DFT results

r2SCAN+rVV10 predicts that a surface Ti atom (bonded to 6 N; 3.6 Å below the surface's top heavy atom; one of 12 alike) of O-terminated TiN(111) (1 ML of O on the sites of the next N layer, with H on one third of the O atoms) (remark: an idealized termination) has a shortest bond length Ti-N of 2.11 Å and a longest bond length Ti-N of 2.13 Å.